First-principles data

Q: What does r2SCAN with semicore states give for the 60 Zn atoms in non-crystalline Ga-Zn oxide of metal composition Ga:Zn = 1:5 (defect-free, melt-quenched sample 6) (remark: such values missed their lab check; a learned potential made the glass)?
A: The avg. ⁶⁷Zn QCC magnitude (C_Q, all sites) is 21.9 MHz, the ⁶⁷Zn QCC C_Q (mean magnitude over the 55 atoms with oxygen coordination number 4) is 22.1 MHz and the ⁶⁷Zn QCC C_Q (mean magnitude over the 5 atoms with oxygen coordination number 5) is 19.6 MHz.

Task: estimate the LAK on r2SCAN geometries result for the 12 Zn atoms in amorphous In-Ga-Zn oxide (In:Ga:Zn = 2:3:1) (defect-free, quenched sample 3) (remark: such values missed their lab check; a learned potential made the glass).
Answer: avg. ⁶⁷Zn QCC magnitude (C_Q, all sites) 22.9 MHz, ⁶⁷Zn QCC C_Q (mean magnitude over the 6 atoms with oxygen coordination number 4) 22.0 MHz and ⁶⁷Zn QCC C_Q (mean magnitude over the 5 atoms with oxygen coordination number 5) 18.8 MHz